Simulation summary

M-phase (P21/c) ZrO$_{2}$ (010) film with 6 layers of metal ions and vacuum on both sides, with 1 × (2 N in place of 3 O) per side per cell, in-plane cell area 27 Å² / r2SCAN+rVV10 (remark: not checked against measurements) / surface stress f along the 5.13 Å cell axis (f > 0 for tension) -5.31 N/m / surface stress f$_{⊥}$ (perpendicular to the 5.13 Å cell edge, positive for tension) -2.76 N/m / magnitude of the surface shear stress along the 5.13 Å cell edge 2.83 N/m